HSE06 gives Zr-site Nb (16-fold site) in Zr₂CoGa [No. 11] (on 1 of 16 sublattice sites) (remark: doubtful: it includes the strain energy of another functional's geometry) a substitution energy of 0.69 eV. r2SCAN gives Si-site As (10-fold site) in Co₂AuSi₄ [No. 166] (on 1 of 16 sublattice sites) a substitution energy of 0.70 eV. r2SCAN+D3(BJ) gives Pt-site Cd (next to 3 Pt and 3 Te) in Pt₂Te₃ [No. 166] (on 1 of 16 sublattice sites) a substitution energy of 1.13 eV. PBEsol gives Ga-site Sn (site 3 of 4) in Mg₂ZnGa₉ [No. 123] (on 1 of 18 sublattice sites) a substitution energy of 0.16 eV. r2SCAN gives Sn substituting for Al in MnIr3Al2 [P4/mmm] (1 in 8) a substitution energy of 2.59 eV. HSE06 predicts that Ge-site Na in Hf₃Ge₂ [No. 127] (on 1 of 12 sublattice sites) has a substitution energy of 4.99 eV. r2SCAN+rVV10 predicts that P-site S in RbKAuP [No. 40] (on 1 of 8 sublattice sites) (remark: doubtful: it includes the strain energy of another functional's geometry) has a substitution energy of -0.21 eV. r2SCAN+rVV10 gives Au-site Ir (next to 10 Au and 2 Sn) in zeta′-Au₅Sn (on 1 of 20 sublattice sites) (remark: doubtful: it includes the strain energy of another functional's geometry) a substitution energy of 1.02 eV. r2SCAN+SOC gives B-site Ga in BaIr₂BP [No. 107] (on 1 of 5 sublattice sites) a substitution energy of -0.25 eV. r2SCAN+D3(BJ) gives S-site N (site 1 of 4) in Bi₅SbS₄Te₅ [No. 156] (on 1 of 12 sublattice sites) (remark: doubtful) a substitution energy of 3.12 eV. OFR2 predicts that Mg-site Pb in SrMgAu₅ [No. 119] (on 1 of 4 sublattice sites) (remark: doubtful: it includes the strain energy of another functional's geometry) has a substitution energy of 1.28 eV. OFR2 gives Nb-site Na (site 1 of 3) in BaNb₇O₉ [No. 123] (on 1 of 14 sublattice sites) (remark: doubtful: it includes the strain energy of another functional's geometry) a substitution energy of 1.07 eV. r2SCAN predicts that Sb-site P in silver antimony sulfide [No. 62] (on 1 of 8 sublattice sites) has a substitution energy of 0.50 eV. HSE06 gives Sc-site Ti in ScNb₂Al [No. 123] (on 1 of 8 sublattice sites) a substitution energy of -0.27 eV. HSE06 predicts that Pd-site Cd in Hf₂PdCu₂ [No. 127] (on 1 of 6 sublattice sites) has a substitution energy of 1.00 eV. r2SCAN+rVV10 predicts that Ga-site Fe (site 2 of 3) in In₃Ga₃AlAs₇ [No. 8] (on 1 of 9 sublattice sites) has a substitution energy of 1.58 eV.